Simulation summary

When a Cl atom (bonded to Ge of the surface) of reacted Si2Cl6 (split into Cl5Si2 (on Ge) and Cl (on Ge)) on bare Ge(100), with buckled dimers (p(2×2)) (coverage 0.78 per nm²) is calculated with r²SCAN+rVV10 (remark: other products may be lower), the distance from adsorbate Cl to the bonded surface Ge atom is 2.20 Å and the height along the surface normal, measured from the adsorbate-free slab's topmost heavy atom is 1.5 Å.